Computed values

* Sc2SbTe [R-3m, #166]: r2SCAN mass density 5.51 g/cm3, ΔE vs. competing phases 34 meV/atom, crystal binding energy relative to isolated atoms 4.45 eV atom⁻¹, density of states at the Fermi level 0.53 per eV per atom
* Sc3Lu2O7 [Cm, #8]: r2SCAN mass density 7.11 g/cm3, crystal binding energy relative to isolated atoms 7.05 eV atom⁻¹, density of states at the Fermi level 0.117 per eV per atom